Simulation summary

Y-doped polar orthorhombic HfO2 (Pca2₁) with Y on 6.25% of cation sites and charge-compensating vacancies on 1.56% of O sites, epitaxially strained to the (111) plane of the polar phase at -1% biaxial strain, in its own lowest-energy orientation, single Hf30Y2O63 SQS; GGA-PBEsol (remark: not checked against measurements); pseudocubic lattice parameter, shortest axis 5.026 angstrom; median of the three pseudocubic lattice parameters 5.054 angstrom; longest pseudocubic lattice constant 5.215 angstrom